First-principles data

[r2SCAN] Bi3MnS6 (P21/m, #11): effective electron mass in the b direction = 0.89 m0, m_e* at 5° from c = 3.3 m0, electron eff. mass (5° off the (100) normal) = 5.1 m0
[r2SCAN+rVV10] C12H12N2S2 (P21): m_e* at 4° from a = 5.7 m0, electron effective mass along a direction 4° from the reciprocal axis c* = 9.8 m0, effective electron mass in the b direction = 11 m0
[r2SCAN] lanthanum tungsten nitride (LaWN3) (C2/c, #15): m_e* at 5° from c = 1.2 m0, effective electron mass in the b direction = 3.8 m0, electron eff. mass (5° off the (100) normal) = 4.7 m0
[r2SCAN] α-calcium borohydride (Fddd, #70): effective electron mass in the b direction = 0.49 m0, conduction-band effective mass along a = 0.61 m0, effective electron mass in the c direction = 1.2 m0
[r2SCAN+rVV10] CsTaPS6 (P21/c): effective electron mass in the b direction = 7.2 m0, m_e* at 24° from a = 9.4 m0, electron m* at 5° relative to [101] = 27 m0
[r2SCAN+rVV10] TeSe2 (P1, #1): conduction-band effective mass 20° off the ac-plane normal = 0.24 m0, electron eff. mass (16° off the (100) normal) = 0.81 m0, electron m* at 11° relative to [11−1] = 1.1 m0
[r2SCAN+rVV10] Ba2GaSe4 (P21/c, #14): effective electron mass in the b direction = 0.26 m0, electron m* at 13° relative to [10−1] = 4.7 m0, electron m* at 12° relative to [101] = 6.6 m0
[r2SCAN] FrPt(SO4)2 (P-1, #2): conduction-band effective mass along a = 3.0 m0
[r2SCAN] TlNbO4 (P2/c, #13): electron m* at 9° relative to [10−1] = 0.63 m0, effective electron mass in the b direction = 1.0 m0, electron m* at 6° relative to [101] = 1.9 m0
[r2SCAN+rVV10] SrGa2Te2Se2 (Cccm, #66): effective electron mass in the c direction = 0.25 m0, conduction-band effective mass along a = 0.32 m0, effective electron mass in the b direction = 0.52 m0
[r2SCAN] Li3Dy2ErSe6 (C2/m, #12): effective electron mass in the b direction = 0.40 m0, conduction-band effective mass along a = 0.41 m0, effective electron mass along c* = 0.54 m0
[r2SCAN+rVV10] In4Se3S (Pmn21, #31): conduction-band effective mass along a = 0.32 m0, effective electron mass in the b direction = 0.54 m0, effective electron mass in the c direction = 1.0 m0
[r2SCAN] Ac(OH)2Cl (Pnma, #62): effective electron mass in the b direction = 0.38 m0, effective electron mass in the c direction = 0.42 m0, conduction-band effective mass along a = 0.45 m0
[r2SCAN+U] FeSn2V3(PO4)6 (P1, #1): electron m* at 8° relative to [101] = 9.4 m0, m_e* at 20° from a = 46 m0
[r2SCAN+rVV10] CsBiSiS4 (P21/c): effective electron mass in the b direction = 0.60 m0, effective electron mass in the c direction = 1.0 m0, electron effective mass perpendicular to the bc plane = 5.7 m0
[r2SCAN+rVV10] Tl3La2HoSe6 (C2/m, #12): m_e* at 8° from a = 0.58 m0, effective electron mass in the b direction = 0.89 m0, electron effective mass along a direction 8° from the reciprocal axis c* = 2.2 m0